Calculations on alpha-LiSiON (ion: Li, by: vacancy, directions: 1) with a search for hops corrected in HSE06 (with a learned potential, which alone relaxed some or all structures) yield a Li vacancy migration barrier along the lowest-energy path (HSE06) of 0.14 eV.